Calculated properties

Task: estimate the RPBE//rev-vdW-DF2 result for MoCl2(a) → MoCl(a) + Cl(a) on the Mo(110) surface with a preadsorbed carbon density of 5.3 atoms/nm² (1.12 nm² cell) (remark: the surface itself rearranges; the layer rearranges into a higher form than its reference, and a lower one may exist; the layer has a lower arrangement that the search missed).
Answer: E_a of the reverse step, with the products adsorbed apart as the reference 1.07 eV

Task: estimate the r2SCAN result for an O atom (bonded to 3 In and 1 Zn at 2.06 to 2.30 Å) (the higher in coupling of 2 such) in a-InGaZnO4 model prepared by cooling at 270 K/ps (defect-free, quenched sample 4) (remark: such values missed their lab check; a learned potential made the glass).
Answer: ¹⁷O quadrupole coupling C_Q (eQV_zz/h) 1.90 MHz and quadrupole asymmetry parameter η 0.82

Task: estimate the r²SCAN+rVV10 with PBEsol's Born charges and ε∞ result for TiO2 in the rutile structure with Ti partially replaced by In and Sb (4 and 4, respectively, in 8 formula units) (lowest arrangement found, stress-free, space group P-421m, the ideal rutile cell's axes a ≤ b, single domain at 0 K and fixed strain) (remark: this method missed its lab check; undoped rutile TiO2 comes out much too soft).
Answer: isotropic average of the static dielectric tensor 12.5, static k-value in the a direction 13.7, static dielectric constant along b 13.7 and c-axis static κ 10.0

Task: estimate the harmonic transition-state theory on RPBE//rev-vdW-DF2 result for the reaction cyclo[CCHCHCHCH]* → CHCHCHCCH* on Hf/N-terminated HfN(100) (remark: the program warned about an electronic state).
Answer: base-10 logarithm of the forward reaction rate constant in s⁻¹ at 200 °C -7.4, base-10 logarithm of the forward reaction rate constant in s⁻¹ at 300 °C -3.8, base-10 logarithm of the forward reaction rate constant in s⁻¹ at 400 °C -1.3 and common logarithm of the rate constant of the back reaction in s⁻¹ at 300 °C 2.8

Q: What does ωB97M-V/SMD//B3LYP-D4 give for the aqueous cleavage of the Si-Si bond of SiH(OSiH3)(SiH3)-SiH3 (a cluster model of silicon's native oxide) by F⁻ (3 further explicit waters, etchant at 1 mol/L, associative path) (remark: this method missed its lab check)?
A: The reactant complex (RC) electronic energy relative to infinitely separated reactants is -42.4 kJ/mol, the electronic energy ΔE of the first intermediate (an adduct) with the separated reactants as zero is -43.6 kJ/mol, the relative electronic energy of the second intermediate (bond cleaved, new group at the center, separated reactants set to zero) is -8.6 kJ/mol, the electronic energy of the third intermediate relative to the separated reactants (with the bond broken and a new group on the center) is -9.4 kJ/mol, the ΔE_el(TS4, H transfer) vs. separated reactants is 4.2 kJ/mol and the electronic energy of the post-reactive complex measured from the reactants at infinite separation is -144.6 kJ/mol.

Task: estimate the HSE06 + one-dimensional multiphonon theory result for N-site Si (Si_N) in wurtzite AlN [P6_3mc] (net spin 2 μB at charge +1 and 1 μB at charge 0) (remark: the carrier changes its orbital on the way; from an extrapolated curve; other routes probably dominate; depends on where the coupling is taken; such values missed their lab check badly, and real capture can be far faster).
Answer: direct MPE hole capture cross section at 300 K (initial charge 0) 3.5e-22 cm², direct MPE hole capture cross section at 150 K (initial charge 0) 1.5e-22 cm², direct MPE hole capture cross section at 450 K (initial charge 0) 1.3e-21 cm², hole capture coefficient C_p at 300 K by direct multiphonon capture, initial charge state 0 3.2e-15 cm³/s and E_a(σ_p) near 300 K, q = 0 before capture 0.06 eV

Task: estimate the ωB97M-V//ωB97X-D3(BJ) result for the formation of the BHF⁺/F⁻ ion pair in electron collisions with free BHF2 molecules (remark: not checked against measurements).
Answer: thermochemical onset at 0 K 11.93 eV

Task: estimate the PBE0-D3(BJ) on r²SCAN+rVV10 geometries result for one N2 molecule in vitreous Si2N2O (at one cell's lowest site, centred 2.38 Å from the nearest atom of the undisturbed glass, closest contact N to O 2.51 Å) (remark: not checked against measurements; a learned potential made the glass; for the intact gas, which may also react with the glass).
Answer: incorporation energy E_inc (free-gas reference, negative means bound) 0.74 eV

Task: estimate the optB86b-vdW on r²SCAN geometries result for zinc impurity atoms dissolved in TaSi2 [P6_222] (rich limits set by the pure elements or spontaneous vacancies, ignoring other compounds) (remark: not checked against measurements).
Answer: Ta-rich equilibrium activation enthalpy of interstitial diffusion, with its most stable site as the zero of energy 4.68 eV and Si-rich equilibrium activation enthalpy of interstitial diffusion, with its most stable site as the zero of energy 4.00 eV

Task: estimate the PBEsol + Boltzmann transport with a constant mean free path result for NbSiAs [P4/nmm] (r2SCAN structure) (remark: not checked against measurements).
Answer: orbital MR (B ⊥ I, Bλ = 100 T nm, three-axis average) 6.0 %, orbital MR (B ⊥ I, Bλ = 1000 T nm, three-axis average) 160 %, orbital Δρ/ρ (B ∥ I, three-axis average, Bℓ = 100 T nm) 2.3 % and orbital Δρ/ρ (B ∥ I, three-axis average, Bℓ = 1000 T nm) 24 %

Task: estimate the ωB97M-V//ωB97X-D3(BJ) result for gaseous MgH(tBu) (name: (tert-butyl)hydridomagnesium) (remark: not checked against measurements).
Answer: vertical ionisation energy (VIE) 7.94 eV, adiabatic IE 7.24 eV, electron affinity E(optimized neutral) − E(optimized anion) 0.15 eV and vertical detachment energy (VDE) of the anion 0.62 eV

Q: What does r2SCAN give for a Zn atom (bonded to 4 O at 1.88 to 2.11 Å) in amorphous Ga-Zn mixed oxide with a molar Ga-to-Zn ratio of 5:1 (defect-free, quenched sample 2) (remark: such values missed their lab check; a learned potential made the glass)?
A: The ⁶⁷Zn NMR quadrupolar coupling parameter C_Q is 40.3 MHz and the quadrupole asymmetry parameter η is 0.68.